{"compound": "5-layer stack of WS2 in AbA CaC AcA BaB AbA stacking", "system": "sites labeled bottom to top, uppercase for anions and lowercase for cations", "method": "rev-vdW-DF2", "remark": "not checked against measurements", "separation of the closest atomic planes of layers 1 and 2 (numbered bottom to top) [Å]": 3.051, "separation of the closest atomic planes of layers 2 and 3 (numbered bottom to top) [Å]": 3.055, "separation of the closest atomic planes of layers 3 and 4 (numbered bottom to top) [Å]": 3.050, "separation of the closest atomic planes of layers 4 and 5 (numbered bottom to top) [Å]": 3.056}
{"compound": "AbA-CaC-AbA-BaB stacking polytype of 4-layer WSe2", "system": "sites labeled bottom to top, uppercase for anions and lowercase for cations", "method": "rev-vdW-DF2", "remark": "not checked against measurements", "separation of the closest atomic planes of layers 1 and 2 (numbered bottom to top) [Å]": 3.185, "separation of the closest atomic planes of layers 2 and 3 (numbered bottom to top) [Å]": 3.185, "separation of the closest atomic planes of layers 3 and 4 (numbered bottom to top) [Å]": 3.175}
{"compound": "3-layer stack of BN in Ab Ca Ab stacking", "system": "sites labeled bottom to top, uppercase for anions and lowercase for cations", "method": "rev-vdW-DF2", "remark": "not checked against measurements", "separation of the closest atomic planes of layers 1 and 2 (numbered bottom to top) [Å]": 3.270, "separation of the closest atomic planes of layers 2 and 3 (numbered bottom to top) [Å]": 3.270}